Calculated properties

Task: estimate the PBEsol on rescaled r²SCAN geometries result for a free-standing 1.48 nm diameter [110] nanowire of CuAl2 (space group I4/mcm) (102 atoms per unit cell, composition Al68Cu34).
Answer: density of states at the Fermi level 0.444 states/(eV atom)

Task: estimate the DFT-PBEsol result for randomly placed Al atoms on Hf sites in HfN (space group Fm-3m) (5.8 per 100 lattice sites, or 12% of the Hf sites).
Answer: density of states at the Fermi level 0.28 states/(eV atom)

Task: estimate the PBEsol on rescaled r²SCAN geometries result for a free-standing 0.47 nm diameter [100] nanowire of TiSi2 (space group Fddd) (with a the shortest axis and c the longest, 6 atoms per repeat, as Ti2Si4) (remark: partly reconstructed from the ideal cut; another spin state competes).
Answer: density of states at the Fermi level 0.727 states/(eV atom)

Task: estimate the LDA on PBEsol geometries result for a-Ru80O20 (melt-and-quench method) (remark: a learned potential made the glass).
Answer: density of states at the Fermi level 0.87 states/(eV atom)

Task: estimate the DFT-PBEsol result for a-Rh80P20 (melt-and-quench method) (remark: a learned potential made the glass).
Answer: density of states at the Fermi level 1.2 states/(eV atom)

Q: What does LDA on PBEsol geometries give for randomly placed Ni atoms on Al sites in NiAl (space group Pm-3m) (6.1 per 100 lattice sites, or 12% of the Al sites)?
A: The density of states at the Fermi level is 0.50 states/(eV atom).

Q: What does PBEsol on rescaled r²SCAN geometries give for a free-standing 0.38 nm thick (110) film of NiSi2 (space group Fm-3m) (2-layer slab)?
A: The density of states at the Fermi level is 0.347 states/(eV atom).

Q: What does r²SCAN on PBEsol geometries give for randomly placed P atoms on Ti sites in Ti (space group P6_3/mmc) (concentration of 12.0 per 100 host sites) (remark: the lattice partly rebuilt itself on relaxing; a cell changed shape, which a film might not allow)?
A: The density of states at the Fermi level is 1.1 states/(eV atom).